We ran PBEsol on AlGa₂N₃ [R3] (remark: doubtful: it includes the strain energy of another functional's geometry) and found that its formation energy is -0.83 eV atom⁻¹.

When Mg2SnCdO4 [P4/mmm] is calculated with r2SCAN (remark: doubtful: it includes the strain energy of another functional's geometry), the formation energy is -1.76 eV atom⁻¹.

When NiSi₂Zr [Pmn2₁] is calculated with PBE, the formation energy is -0.64 eV atom⁻¹.

When Ce₂In₂LiZn [P-6m2] is calculated with PBE, the formation energy is -0.30 eV atom⁻¹.

When ReTe₄W [P-6m2] is calculated with rev-vdW-DF2, the formation energy is 0.09 eV atom⁻¹.

When FeH₆MgZn [F-43m] is calculated with PBEsol, the formation energy is -0.19 eV atom⁻¹.

We ran optB88-vdW on N₆Nb₅Ti [P-6m2] (remark: doubtful: it includes the strain energy of another functional's geometry) and found that its formation energy is -1.41 eV atom⁻¹.

We ran PBE on CdMnTe₂ [R3m] (remark: not the ground state) and found that its formation energy is -0.27 eV atom⁻¹.

We ran PBE on AgKO [F-43m] and found that its formation energy is -0.36 eV atom⁻¹.

We ran PET-OMat-S (machine-learned potential) on InAl2N2As [P3m1] and found that its formation energy is -0.35 eV atom⁻¹.

When N₈Si₅Ti [R-3m] is calculated with r2SCAN (remark: doubtful: it includes the strain energy of another functional's geometry), the formation energy is -1.14 eV atom⁻¹.

We ran WC on ordered Mg₀.₅Zn₀.₅Se [P4/mmm] and found that its formation energy is -0.82 eV atom⁻¹.